Calculated properties

Q: What does r²SCAN+rVV10 give for triclinic Sc2GeSe5 (space group P-1, No. 2)?
A: The net spin moment is 0.00 Bohr magnetons per atom.

Task: estimate the r²SCAN result for monoclinic Li5Cd4Al2VS12 (space group C2, No. 5).
Answer: density ρ 3.10 g/cc, energy above the convex hull of competing phases 20 meV/atom and cohesive energy of the solid 3.63 eV/atom

Task: estimate the r²SCAN result for trigonal ZrTiVMn3 (space group P-3m1, No. 164).
Answer: bulk modulus 73 GPa

Q: What does an optimally tuned hybrid (PBE-based) give for orthorhombic rubidium metaphosphate (RbPO3) (space group Immm, No. 71)?
A: The tuned SR EXX fraction is 37.3 % and the spread Ω of the Wannier function used in the optimal tuning is 1.75 Å².

Task: estimate the r²SCAN+U result for monoclinic NiPd2O5 (space group P2_1/c, No. 14).
Answer: net spin moment 0.00 Bohr magnetons per atom

Q: What does r²SCAN give for orthorhombic LiVMo2N4 (space group Pnnm, No. 58)?
A: The bulk modulus is 263 GPa.

Task: estimate the RPBE result for orthorhombic TiV3Co2AlB12 (space group Imm2, No. 44) (compare: mixture).
Answer: RPBE equilibrium volume 8.16 Å³ per atom and formation energy computed using the RPBE functional -0.580 eV/atom

Task: estimate the r²SCAN result for triclinic MgSc2NbO5N (space group P1, No. 1).
Answer: net spin moment 0.00 Bohr magnetons per atom

Task: estimate the r²SCAN+rVV10 result for monoclinic LuAg3Br6 (space group P2/m, No. 10).
Answer: enthalpy of formation -1.06 eV/atom

Q: What does r²SCAN give for BiNbO4 (space group P63)?
A: The electronic contribution to the dielectric constant from r2SCAN is 3.97.

Task: estimate the r²SCAN+rVV10 result for AlSbO3S (space group Cmcm).
Answer: net spin moment 0.00 Bohr magnetons per atom

Q: What does r²SCAN+U give for PbNi6O8 (space group Fm-3m)?
A: The bulk modulus is 163 GPa.